Simulation summary

NH3 adsorbed on Rh(111) precovered with 7.9 NH per nm², 1.01 nm² cell by RPBE//rev-vdW-DF2 (remark: the same calculation in rev-vdW-DF2 missed its lab check on clean surfaces) → energy of adsorption (negative = exothermic) -0.03 eV
non-crystalline Ga-Zn oxide of metal composition Ga:Zn = 1:2, Zn atom (neighbours O at 1.87, 1.94 and 1.95 Å; nearest metal Ga at 2.74 Å; 2.77 Å from the defect) at interstitial H (charge 0; as a hydroxyl; nearest metals Ga at 2.4 Å, Zn at 2.5 Å, Ga at 2.6 Å, Zn at 2.7 Å and Zn at 2.8 Å) by LAK on r2SCAN geometries (remark: a learned potential made the glass; this form is never the stable one in HSE06) → local s spin magnetization inside the PAW sphere 0.015 electrons, p-orbital spin population in the atom's PAW sphere 0.027 electrons, d-projected spin population within the atomic PAW sphere 0.019 electrons
Ru self-diffusion along the (11-22)[1-100] symmetric tilt grain boundary in hcp Ru by GGA-PBEsol (remark: the same calculation in r2SCAN missed its lab check) → V_Ru formation energy 2.52 eV, formation energy of the Ru self-interstitial atom (SIA) 4.70 eV
a-InGaZnO₄ (cooling rate 3 K/ps), metal with a share of the trapped electrons at interstitial H (charge -1; with two electrons trapped on metals) by r²SCAN (remark: such values missed their lab check, which had only other elements; a learned potential made the glass; some sites may ionize in a larger cell; some sites aren't minima in HSE06; most sites include a lasting rearrangement of the glass; most sites are probably less stable than at charge +1) → average absolute ¹¹⁵In quadrupole coupling constant C_Q for the 6 sites where In is bonded to 5 O 229 MHz